Computed values

| crystal | case | functional | remark | result |
|---|---|---|---|---|
| amorphous SiO₂ surface with an OH density of 4.1 nm⁻² | reaction Ru(PhEt)(Et-chd) → Ru(PhEt)* + Et-chd (Ru(PhEt)(Et-chd) = (1-ethyl-1,4-cyclohexadiene)(ethylbenzene)ruthenium) at a full inhibitor layer of acetic acid (bound by AcOH + OH* → C2H3O2* + H2O; 3.4 per nm²), in-plane cell area 1.45 nm² | r2SCAN+rVV10 | not checked against measurements; from a constrained structure, not a true saddle; one patch of a glass that a learned potential made; the constraint may raise the top; the slab has a lower form; the true top may be higher | transition-state energy relative to the separated reactants 2.41 eV; activation energy from the adsorbed state 3.23 eV; ETS(inhibited) − ETS(uninhibited), each at its best site 2.10 eV |
| amorphous HfO₂ surface with an OH density of 6.7 nm⁻² | reaction O-H* + MoCl5 → O-MoCl4* + HCl at a full inhibitor layer of bis(dimethylamino)dimethylsilane (bound by SiMe2(NMe2)2 + H* → SiC4H12N* + C2H7N; 1.7 per nm²), in-plane cell area 1.19 nm² | HSE06-D3(BJ)//r2SCAN+rVV10 | not checked against measurements; from a constrained structure, not a true saddle; its electronic state is in doubt; one patch of a glass that a learned potential made | transition-state energy relative to the separated reactants -0.56 eV; activation energy from the adsorbed state 0.33 eV; ETS(inhibited) − ETS(uninhibited), each at its best site 1.80 eV |
| amorphous Al₂O₃ surface with an OH density of 7.2 nm⁻² | reaction [C6H4N3]* + Mo(CO)6 → [C6H4N3]Mo(CO)5* + CO at a full inhibitor layer of benzotriazole (bound by benzotriazole + OH* → C6H4N3* + H2O; 3.6 per nm²), less one molecule per cell,, in-plane cell area 1.11 nm² | optB88-vdW//r2SCAN+rVV10 | not checked against measurements; an unconfirmed saddle; one patch of a glass that a learned potential made; the slab has a lower form | transition-state energy relative to the separated reactants 0.52 eV; activation energy from the adsorbed state 1.53 eV |
| bare TiN(100) | reaction MoO2Br2 → MoO2Br* + Br* at a full inhibitor layer of butanethiol (bound by BuSH → C4H9S* + ½ H2; 5.6 per nm²), less one molecule per cell,, 1.78 nm² cell | optB88-vdW//r2SCAN+rVV10 | not checked against measurements; from a constrained structure, not a true saddle; the inhibitors move aside, over an unknown barrier; the reference layer relaxed to a lower form; the top may be a constrained point on the way into the layer | transition-state energy relative to the separated reactants -0.08 eV; ETS(inhibited) − ETS(uninhibited), each at its best site 3.63 eV |
| methylated silica glass (SiCOH) with three Si atoms for every two methyl groups (simulation cell Si₂₇C₁₈O₄₅H₅₄) | reaction Si-O + HCl → Si-Cl + H-O of one molecule with one Si-O bond, average of 3 typical bonds | rev-vdW-DF2 on r2SCAN+rVV10 geometries | barely checked against measurements; the glass is a bond-switching model; probably about 0.2 eV too low, to judge by coupled cluster on molecules | ΔE‡ (relative to the separated gas molecule and glass) 1.23 eV; activation energy relative to the molecule's lowest-energy state next to the bond 1.59 eV |
| bare W(110) | reaction [C6H13S]* + MoCl5 → Cl* + [C6H13S]MoCl4 at a full inhibitor layer of hexanethiol (bound by HexSH → C6H13S* + ½ H2; 6.1 per nm²), less one molecule per cell,, 1.48 nm² cell | rev-vdW-DF2//r2SCAN+rVV10 | not checked against measurements; from a constrained structure, not a true saddle; the reference layer relaxed to a lower form; the top may be a constrained point on the way into the layer | transition-state energy relative to the separated reactants -0.04 eV |
| Cu2O(100) with 5.6 bridging OH per nm² (a model of copper's native oxide) | reaction Ru(EtCp)2 → C14H17Ru* + H* (by C-H scission, and then H2O leaves to the gas; Ru(EtCp)2 = bis(ethylcyclopentadienyl)ruthenium) at a full inhibitor layer of acetic acid (bound by AcOH + OH* → C2H3O2* + H2O; 5.6 per nm²), less one molecule per cell,, 1.43 nm² cell | HSE06-D3(BJ)//r2SCAN+rVV10 | not checked against measurements | transition-state energy relative to the separated reactants 1.40 eV; activation energy from the adsorbed state 2.19 eV; ETS(inhibited) − ETS(uninhibited), each at its best site 0.95 eV; energy of the adsorbed products relative to the separated reactants 0.55 eV; reaction energy from the separated reactants to the separated products 1.49 eV |
| bare Mo(110) slab | reaction MoO2(acac)2 → MoO(acac)2* + O* (MoO2(acac)2 = bis(acetylacetonato)dioxomolybdenum) at a full inhibitor layer of aniline (bound by aniline → C6H6N* + ½ H2; 2.6 per nm²), in-plane cell area 1.54 nm² | optB88-vdW//r2SCAN+rVV10 | not checked against measurements; from a constrained structure, not a true saddle | transition-state energy relative to the separated reactants -0.25 eV; activation energy from the adsorbed state 1.09 eV; ETS(inhibited) − ETS(uninhibited), each at its best site 5.41 eV |